Computed values

GaCr4Se8 (space group F-43m) by r2SCAN → volume 21.7 Å³/atom